First-principles data

Q: What does MACE-MPA-0 (machine-learned potential) give for Si-II?
A: The relative energy (diamond lattice taken as zero) is 283.5 meV per atom.

Q: What does PBEsol give for AlBiO₃ in R3m (+0.5% biaxial strain in the (0001) plane)?
A: The electron effective mass is 0.30 mₑ.